First-principles data

low-density a-InGaZnO4 (ρ = 5.53 g/cm³), O atom (bonded to 3 In and 1 Zn; 2.56 Å from the defect) at an O vacancy holding one H (charge +1; as H on metal; the missing O was bonded to 1 In and 2 Zn; nearest metals Zn at 1.5 Å, Zn at 1.6 Å, In at 2.5 Å, Ga at 2.9 Å and Zn at 3.4 Å) by r²SCAN (remark: not checked against measurements; a learned potential made the glass; without the cell's charged background, about 0.2 eV higher per unit of positive charge; with the core hole its sign may differ) -> initial-state ΔBE(O 1s) vs. the O mean in the defect-free film 0.41 eV, change in the atom's initial-state O 1s binding energy on introducing the defect 0.14 eV
amorphous In-Ga-Zn-O (In:Ga:Zn = 1:3:2), O atom (bonded to 2 In and 1 Zn; 3.00 Å from the defect) at an O vacancy (charge +2; the missing O was bonded to 1 In, 1 Ga and 2 Zn; nearest metals In at 2.4 Å, Zn at 2.5 Å, Zn at 2.8 Å, Ga at 3.0 Å and Ga at 3.3 Å) by r²SCAN (remark: not checked against measurements; a learned potential made the glass; without the cell's charged background, about 0.2 eV higher per unit of positive charge; with the core hole its sign may differ) -> initial-state ΔBE(O 1s) vs. the O mean in the defect-free film -0.72 eV, change in the atom's initial-state O 1s binding energy on introducing the defect 0.26 eV
indium gallium oxide (amorphous, 1 In per 1 Ga), O atom (bonded to 3 Ga; 2.64 Å from the defect) at an O vacancy (charge +2; the missing O was bonded to 1 In and 2 Ga; nearest metals Ga at 1.8 Å, In at 2.3 Å, Ga at 2.7 Å, Ga at 2.8 Å and In at 3.2 Å) by r²SCAN (remark: not checked against measurements; a learned potential made the glass; includes a lasting rearrangement of the glass; without the cell's charged background, about 0.2 eV higher per unit of positive charge; with the core hole its sign may differ) -> initial-state ΔBE(O 1s) vs. the O mean in the defect-free film -0.10 eV, change in the atom's initial-state O 1s binding energy on introducing the defect 0.06 eV
amorphous In-Ga-Zn-O (In:Ga:Zn = 2:1:1), O atom (bonded to 2 Ga and 1 Zn; 3.18 Å from the defect) at an O vacancy holding one H (charge +1; as H on metal; the missing O was bonded to 2 In and 1 Ga; nearest metals In at 2.1 Å, In at 2.1 Å, Ga at 2.8 Å, Zn at 3.7 Å and Ga at 3.9 Å) by r²SCAN (remark: not checked against measurements; a learned potential made the glass; includes a lasting rearrangement of the glass; without the cell's charged background, about 0.2 eV higher per unit of positive charge; with the core hole its sign may differ) -> initial-state ΔBE(O 1s) vs. the O mean in the defect-free film 0.28 eV, change in the atom's initial-state O 1s binding energy on introducing the defect -0.07 eV
amorphous In-Ga-Zn-O (In:Ga:Zn = 3:1:2), O atom (bonded to 3 In; 3.99 Å from the defect) at an O vacancy (charge 0; the missing O was bonded to 2 In, 1 Ga and 1 Zn; nearest metals Ga at 1.5 Å, In at 1.9 Å, Zn at 2.0 Å, In at 2.6 Å and Ga at 3.0 Å) by r²SCAN (remark: not checked against measurements; a learned potential made the glass; with the core hole its sign may differ) -> initial-state ΔBE(O 1s) vs. the O mean in the defect-free film -0.71 eV, change in the atom's initial-state O 1s binding energy on introducing the defect -0.08 eV
amorphous In-Ga-Zn-O (In:Ga:Zn = 1:3:6), O atom (bonded to 1 In and 2 Zn; to 1 In and 3 Zn without the defect; 3.45 Å from the defect) at interstitial H (charge -1; as H on metal; nearest metals Zn at 1.7 Å, In at 1.8 Å, In at 2.7 Å, Zn at 3.3 Å and In at 3.4 Å) by r²SCAN (remark: not checked against measurements; a learned potential made the glass; usually not the lowest form at this charge; without the cell's charged background, about 0.2 eV higher per unit of positive charge; with the core hole its sign may differ) -> initial-state ΔBE(O 1s) vs. the O mean in the defect-free film -1.10 eV, change in the atom's initial-state O 1s binding energy on introducing the defect -0.71 eV
amorphous In-Ga oxide (In:Ga = 1:2), O atom (bonded to 1 In and 2 Ga; 3.09 Å from the defect) at an O vacancy (charge 0; the missing O was bonded to 2 In and 2 Ga; nearest metals Ga at 1.5 Å, In at 1.9 Å, In at 2.3 Å, Ga at 2.5 Å and Ga at 3.4 Å) by r²SCAN (remark: not checked against measurements; a learned potential made the glass; with the core hole its sign may differ) -> initial-state ΔBE(O 1s) vs. the O mean in the defect-free film -0.49 eV, change in the atom's initial-state O 1s binding energy on introducing the defect -0.21 eV
amorphous In-Ga-Zn-O (In:Ga:Zn = 5:1:3), O atom (bonded to 2 In and 1 Ga; 3.84 Å from the defect) at interstitial H (charge -1; as a hydroxyl; nearest metals Ga at 2.4 Å, Ga at 2.5 Å, In at 2.6 Å, Zn at 3.0 Å and In at 3.1 Å) by r²SCAN (remark: not checked against measurements; a learned potential made the glass; it may ionize in a larger cell; metals trap two of the electrons, and in HSE06 such forms are almost never as stable as charge +1; includes a lasting rearrangement of the glass; without the cell's charged background, about 0.2 eV higher per unit of positive charge; with the core hole its sign may differ) -> initial-state ΔBE(O 1s) vs. the O mean in the defect-free film -0.33 eV, change in the atom's initial-state O 1s binding energy on introducing the defect -0.04 eV
amorphous In-Ga-Zn-O (In:Ga:Zn = 1:1:2), O atom (bonded to 4 Zn; 3.32 Å from the defect) at interstitial H (charge -1; as a hydroxyl; nearest metals Ga at 2.3 Å, Zn at 2.4 Å, Zn at 2.5 Å, Zn at 2.5 Å and In at 3.1 Å) by r²SCAN (remark: not checked against measurements; a learned potential made the glass; it may ionize in a larger cell; metals trap two of the electrons, and in HSE06 such forms are almost never as stable as charge +1; without the cell's charged background, about 0.2 eV higher per unit of positive charge; with the core hole its sign may differ) -> initial-state ΔBE(O 1s) vs. the O mean in the defect-free film -0.07 eV, change in the atom's initial-state O 1s binding energy on introducing the defect 0.12 eV
amorphous In-Ga-Zn oxide (In:Ga:Zn = 10:1:1), O atom (bonded to 2 In and 1 Ga; to 3 In and 1 Ga without the defect; 3.74 Å from the defect) at interstitial H (charge -1; as H on metal; nearest metals In at 1.8 Å, In at 2.7 Å, In at 2.7 Å, In at 3.1 Å and In at 3.1 Å) by r²SCAN (remark: not checked against measurements; a learned potential made the glass; usually not the lowest form at this charge; without the cell's charged background, about 0.2 eV higher per unit of positive charge; with the core hole its sign may differ) -> initial-state ΔBE(O 1s) vs. the O mean in the defect-free film -0.23 eV, change in the atom's initial-state O 1s binding energy on introducing the defect -0.32 eV
indium gallium oxide (amorphous, 3 In per 1 Ga), O atom (bonded to 2 In and 1 Ga; 3.13 Å from the defect) at interstitial H (charge -1; as a hydroxyl; nearest metals In at 2.6 Å, Ga at 2.8 Å, Ga at 2.8 Å, In at 2.9 Å and Ga at 3.0 Å) by r²SCAN (remark: not checked against measurements; a learned potential made the glass; it may ionize in a larger cell; metals trap two of the electrons, and in HSE06 such forms are almost never as stable as charge +1; without the cell's charged background, about 0.2 eV higher per unit of positive charge; with the core hole its sign may differ) -> initial-state ΔBE(O 1s) vs. the O mean in the defect-free film -0.19 eV, change in the atom's initial-state O 1s binding energy on introducing the defect -0.29 eV
indium zinc oxide (amorphous, 1 In per 3 Zn), O atom (bonded to 1 In and 3 Zn; 3.89 Å from the defect) at interstitial H (charge +1; as a hydroxyl; nearest metals Zn at 2.5 Å, In at 2.6 Å, Zn at 2.6 Å, Zn at 2.6 Å and Zn at 2.6 Å) by r²SCAN (remark: not checked against measurements; a learned potential made the glass; without the cell's charged background, about 0.2 eV higher per unit of positive charge; with the core hole its sign may differ) -> initial-state ΔBE(O 1s) vs. the O mean in the defect-free film 0.01 eV, change in the atom's initial-state O 1s binding energy on introducing the defect -0.01 eV